Computed values

F-43m CdS(110) on P4/nmm ThOS(001)
functional: r2SCAN+rVV10
interface separation energy: 0.70 J/m2
d_min (film–substrate): 2.59 Å
potential step due to the interface dipole: -0.04 eV

Ta5Sb4 on top of Ge(111)
functional: r2SCAN with HSE06 band edges
remark: this method failed its lab check
electron injection barrier: 0.60 eV
hole injection barrier: 0.05 eV

ScCu2Ga on top of AlGaN2(0001)
functional: DFT (r2SCAN)
γ_int: -0.18 J/m2

I4/mmm TaNi2(001) on P4/nmm ZrSiS(001)
functional: r2SCAN+rVV10
interface separation energy: 2.00 J/m2
d_min (film–substrate): 2.08 Å
Φ(film) − Φ(substrate): 0.44 eV